Task: estimate the CCSD(T)//ωB97X-D3(BJ) result for the gas-phase dissociative electron attachment e⁻ + SeMe(NCO) → Se(NCO)⁻ + CH3 (remark: not checked against measurements).
Answer: minimum energy thermochemically required for the reaction at 0 K -0.03 eV

Task: estimate the B2GP-PLYP-D3(BJ)//ωB97X-D3(BJ) result for the gas-phase DEA reaction e⁻ + SrI → Sr + I⁻ (remark: not checked against measurements; the neutral has a lower form).
Answer: minimum energy thermochemically required for the reaction at 0 K 0.15 eV

Task: estimate the B2GP-PLYP-D3(BJ)//ωB97X-D3(BJ) result for the gas-phase ion-pair formation e⁻ + BMe2(NMe2) → BMe(NMe2)⁺ + CH3⁻ + e⁻ (remark: not checked against measurements).
Answer: minimum energy thermochemically required for the reaction at 0 K 9.89 eV

Task: estimate the ωB97M-V//ωB97X-D3(BJ) result for the gas-phase dissociative ionization e⁻ + ZnMe2(NMe3) → ZnMe(NMe3)⁺ + CH3 + 2 e⁻ (remark: not checked against measurements).
Answer: minimum energy thermochemically required for the reaction at 0 K 7.89 eV

Task: estimate the ωB97M-V//ωB97X-D3(BJ) result for the gas-phase dissociative electron attachment e⁻ + furan → C4H3O⁻ (SMILES [c]1ccoc1) + H (remark: not checked against measurements).
Answer: minimum energy thermochemically required for the reaction at 0 K 3.50 eV

Q: What does ωB97M-V//ωB97X-D3(BJ) give for the gas-phase dissociative ionization e⁻ + SiH2FBr → SiHFBr + H⁺ + 2 e⁻ (remark: not checked against measurements)?
A: The minimum energy thermochemically required for the reaction at 0 K is 17.41 eV.

Task: estimate the CCSD(T)//ωB97X-D3(BJ) result for the reaction SiFBrI(g) + e⁻ → SiFBr(g) + I⁻(g) (remark: not checked against measurements).
Answer: minimum energy thermochemically required for the reaction at 0 K -1.71 eV

Q: What does r2SCAN-D4//ωB97X-D3(BJ) give for the gas-phase DEA reaction CFBr2 + e⁻ → CFBr⁻ + Br (remark: not checked against measurements)?
A: The minimum energy thermochemically required for the reaction at 0 K is 0.70 eV.

Q: What does ωB97M-V//ωB97X-D3(BJ) give for the gas-phase dissociative electron attachment e⁻ + triazole → C2H2N3⁻ (SMILES C1=NC=N[N]1) + H (parent molecule: 1,2,4-triazole) (remark: not checked against measurements)?
A: The minimum energy thermochemically required for the reaction at 0 K is 1.31 eV.

Task: estimate the ωB97M-V//ωB97X-D3(BJ) result for the gas-phase ion-pair formation e⁻ + SiCl3(OSiMe3) → SiCl2(OSiMe3)⁺ + Cl⁻ + e⁻ (remark: not checked against measurements).
Answer: minimum energy thermochemically required for the reaction at 0 K 8.17 eV

Q: What does B2GP-PLYP-D3(BJ)//ωB97X-D3(BJ) give for the gas-phase dissociative electron attachment e⁻ + mmp → Me2CO + CH2OMe⁻ (rearranged) (parent molecule: 1-methoxy-2-methyl-2-propoxyl radical) (remark: not checked against measurements)?
A: The minimum energy thermochemically required for the reaction at 0 K is -1.92 eV.

Q: What does r2SCAN-D4//ωB97X-D3(BJ) give for ion-pair dissociation of gaseous HfH into Hf⁺ and H⁻ by electron impact (remark: not checked against measurements; includes a large, rough spin-orbit shift; an atom's spin-orbit lowering may be too small)?
A: The minimum energy thermochemically required for the reaction at 0 K is 8.67 eV.

Q: What does B2GP-PLYP-D3(BJ)//ωB97X-D3(BJ) give for the gas-phase dissociative electron attachment e⁻ + Si(allyl)H3 → Si(allyl)H2 + H⁻ (remark: not checked against measurements)?
A: The minimum energy thermochemically required for the reaction at 0 K is 3.44 eV.

Q: What does ωB97M-V//ωB97X-D3(BJ) give for the gas-phase dissociative ionization e⁻ + AlF3(thf) → AlF2(thf) + F⁺ + 2 e⁻ (thf: tetrahydrofuran) (remark: not checked against measurements)?
A: The minimum energy thermochemically required for the reaction at 0 K is 24.67 eV.

Task: estimate the CCSD(T)//ωB97X-D3(BJ) result for the gas-phase dissociative ionization e⁻ + VS2 → VS + S⁺ + 2 e⁻ (remark: not checked against measurements; some of this molecule's thresholds have a large triples correction; spin-contaminated).
Answer: minimum energy thermochemically required for the reaction at 0 K 14.58 eV

Task: estimate the CCSD(T)//ωB97X-D3(BJ) result for the gas-phase DEA reaction MoOCl4 + e⁻ → MoCl4⁻ + O (remark: not checked against measurements; a large triples correction).
Answer: minimum energy thermochemically required for the reaction at 0 K 2.00 eV